erbium(II) chloride (ErCl2) (space group F-43m) was studied in r2SCAN+D4, where its shear modulus equals 16 GPa and its Young's modulus equals 40 GPa.

Within r2SCAN+rVV10, Mg2InGaI6 (space group P21/m) is found to have a shear modulus of 10 GPa and a Young's modulus of 25 GPa.

HfInB (space group P-6m2) was studied in DFT-r2SCAN, where its shear modulus equals 65.2 GPa and its Young's modulus equals 167 GPa.

barium manganese arsenide (BaMn2As2) (space group I4/mmm) was studied in r2SCAN+rVV10, where its shear modulus equals 32 GPa and its Young's modulus equals 80 GPa.

Within DFT-r2SCAN, Li4Pt7As6 (space group Im-3m) is found to have a shear modulus of 47 GPa and a Young's modulus of 126 GPa.

Within DFT-r2SCAN, zirconium diarsenide (ZrAs2) (space group P4/nmm) is found to have a shear modulus of 48 GPa and a Young's modulus of 128 GPa.

La2YAlO6 (space group Cmc21) was studied in r2SCAN+rVV10, where its shear modulus equals 56 GPa and its Young's modulus equals 147 GPa.

2H-niobium(IV) telluride (space group P63/mmc) was studied in r2SCAN+rVV10, where its shear modulus equals 22 GPa and its Young's modulus equals 53 GPa.

Cs8PdI6 (space group Fm-3m) was studied in r2SCAN+rVV10, where its shear modulus equals 4 GPa and its Young's modulus equals 10 GPa.

Sr2ZnSi (space group P21/m) was studied in DFT-r2SCAN, where its shear modulus equals 25 GPa and its Young's modulus equals 60 GPa.

Within r2SCAN+U, MnAs2O6 (space group P-31m) is found to have a shear modulus of 76 GPa and a Young's modulus of 196 GPa.

AgCu2SbSe4 (space group I-42m) was studied in DFT-r2SCAN, where its shear modulus equals 19 GPa and its Young's modulus equals 51 GPa.

Within DFT-r2SCAN, TiNb2Co2NiSi3 (space group P3m1) is found to have a shear modulus of 113 GPa and a Young's modulus of 284 GPa.

Within r2SCAN+rVV10, YSn2O3Cl (space group P4/nmm) is found to have a shear modulus of 38 GPa and a Young's modulus of 92 GPa.

ZnGa2GeAs4 (space group I-4) was studied in DFT-r2SCAN, where its shear modulus equals 46 GPa and its Young's modulus equals 113 GPa.

Within r2SCAN+rVV10, Ca3PdAu2Sn3 (space group P-62m) is found to have a shear modulus of 33 GPa and a Young's modulus of 85 GPa.

Within DFT-r2SCAN, AlHf2TaO8 (space group P2) is found to have a shear modulus of 81 GPa and a Young's modulus of 212 GPa.

Sc2SiSe (space group Cmcm) was studied in DFT-r2SCAN, where its shear modulus equals 63 GPa and its Young's modulus equals 154 GPa.

PbTiSnO6 (space group Pca21) was studied in r2SCAN+rVV10, where its shear modulus equals 76 GPa and its Young's modulus equals 199 GPa.

Within DFT-r2SCAN, Li2CaZr2N4 (space group R-3m) is found to have a shear modulus of 127 GPa and a Young's modulus of 301 GPa.

Within DFT-r2SCAN, ThZnAsN (space group R-3m) is found to have a shear modulus of 54 GPa and a Young's modulus of 138 GPa.

Within r2SCAN+rVV10, KSc3S4 (space group R-3m) is found to have a shear modulus of 43 GPa and a Young's modulus of 109 GPa.

Zr2Cu2Ga3 (space group Cmcm) was studied in DFT-r2SCAN, where its shear modulus equals 77 GPa and its Young's modulus equals 192 GPa.

ScHf13As14 (space group P63) was studied in DFT-r2SCAN, where its shear modulus equals 74 GPa and its Young's modulus equals 186 GPa.

Within DFT-r2SCAN, K2(NO2)(NO3) (space group P1) is found to have a shear modulus of 5 GPa and a Young's modulus of 14 GPa.

Within DFT-r2SCAN, lithium rhenate(VII) (LiReO4) (space group Cmcm) is found to have a shear modulus of 22 GPa and a Young's modulus of 52 GPa.

Y4Mg4ON2Se5BrF (space group P-1) was studied in r2SCAN+rVV10, where its shear modulus equals 47 GPa and its Young's modulus equals 119 GPa.

Co2O3 (space group Pbcn) was studied in r2SCAN+U, where its shear modulus equals 182 GPa and its Young's modulus equals 448 GPa.

Within DFT-r2SCAN, Cs3W2N5 (space group P-3m1) is found to have a shear modulus of 15 GPa and a Young's modulus of 41 GPa.

NaCdIn3(P2S6)3 (space group R3) was studied in r2SCAN+rVV10, where its shear modulus equals 13 GPa and its Young's modulus equals 33 GPa.

Au2TlAl3 (space group R-3m) was studied in DFT-r2SCAN, where its shear modulus equals 20 GPa and its Young's modulus equals 55 GPa.

Bi2SF4 (space group Cmc21) was studied in r2SCAN+rVV10, where its shear modulus equals 28 GPa and its Young's modulus equals 72 GPa.